Computed values

F-terminated Si(100)-(2×1), one F per dimer atom, etch step (*Si)2SiF2 + HF(g) → (*Si)SiF3 + *SiH (HF breaking the Si-Si back bond; once the site has reacted with 1 F2), 1.18 nm² supercell by r2SCAN+rVV10 → zero-point energy contribution to the activation energy from the adsorbed state -0.12 eV, ZPVE correction to the saddle-point energy relative to isolated reactants -0.05 eV, zero-point correction to the adsorption energy before reaction 0.07 eV, ΔE_ZPE for the reaction, from isolated reactants to product 0.04 eV
gaseous nBu⁻, singlet, anion of: butyl radical by ωB97X-D3(BJ) (remark: the ion is at best metastable) → shortest C–C bond length 1.527 Å, longest bond distance R(C–C) 1.540 Å, shortest carbon–hydrogen bond length 1.102 Å, maximum C–H bond length 1.129 Å